crystal & space group & system & theory & remark & result \\
\hline
AuCuO & Cmme, orthorhombic & - & PBEsol & doubtful & highest zone-centre vibration of the computed cell 672.2 cm⁻¹ \\
δ-TaN & Fm-3m, cubic & - & PET-OMat-S (machine-learned potential) & - & highest zone-centre vibration of the computed cell 410.1 cm⁻¹ \\
WCrO6 & Cmm2, orthorhombic & - & PET-OMAD-S (machine-learned potential) & - & highest zone-centre vibration of the computed cell 994.9 cm⁻¹ \\
CsKAgInCl6 & P4/nmm & - & PET-MAD-S 1.6 (machine-learned potential) & - & highest zone-centre vibration of the computed cell 297.2 cm⁻¹; energy relative to the F-43m order -2.561 meV/atom \\
CaZnO2 & R3m & R3m order with 38% unlike pairs & SevenNet-0 (machine-learned potential) & - & highest zone-centre vibration of the computed cell 512.7 cm⁻¹; energy relative to the R-3m order with 25% unlike pairs -2.467 meV/atom \\
MnSe & I-4m2 & -3.6% biaxial strain in the (110) plane & SevenNet-0 (machine-learned potential) & doubtful & highest zone-centre vibration of the computed cell 220.6 cm⁻¹; energy relative to the unstrained cell 8.594 meV/atom; mean in-plane stress, positive in tension -1.487 GPa \\
perovskite KZnF3 & Pm-3m & on the lattice of KNiF3 & PBEsol & - & highest zone-centre vibration of the computed cell 574.7 cm⁻¹ \\
ordered Sn0.25Ge0.5Si0.25O2 & Pmmn, orthorhombic & - & rigid-ion Morse (force field) & - & highest zone-centre vibration of the computed cell 996.7 cm⁻¹; energy relative to the Imm2 order -1.279 meV/atom \\
Sb & Pm-3m, cubic & - & CHGNet 0.3.0 (machine-learned potential) & - & highest zone-centre vibration of the computed cell 56.29 cm⁻¹ \\
CsGeI2Br & C2, monoclinic & - & PET-OMat-S (machine-learned potential) & - & highest zone-centre vibration of the computed cell 134.7 cm⁻¹; energy relative to the Pmmm order 7.007 meV/atom \\
BiTiO3 & R3m & - & PET-OMat-S (machine-learned potential) & - & highest zone-centre vibration of the computed cell 664.1 cm⁻¹ \\
ZrNbGe2 & Immm, orthorhombic & - & PET-MAD-S 1.6 (machine-learned potential) & - & highest zone-centre vibration of the computed cell 276.1 cm⁻¹ \\
PbSiGe2 & Ima2, orthorhombic & ordered variant in C2 & PET-OMAD-S (machine-learned potential) & - & highest zone-centre vibration of the computed cell 357.1 cm⁻¹; energy relative to the P-4m2 order 12.39 meV/atom \\
W2TeO9 & Imma, orthorhombic & Imma-ordered, unlike-pair fraction 67% & PET-OMat-S (machine-learned potential) & - & highest zone-centre vibration of the computed cell 985.7 cm⁻¹; energy relative to the Cmmm order -6.842 meV/atom \\
NaTaO3 & R3c, rhombohedral & - & PET-OMat-S (machine-learned potential) & - & highest zone-centre vibration of the computed cell 926.5 cm⁻¹ \\
NaAgPdH4 & P42/mmc, tetragonal & - & SevenNet-l3i5 (machine-learned potential) & doubtful: it relaxed to a cell whose proportions differ from the given one's by over 8% & highest zone-centre vibration of the computed cell 1756 cm⁻¹; energy relative to the I-4m2 order 7.173 meV/atom \\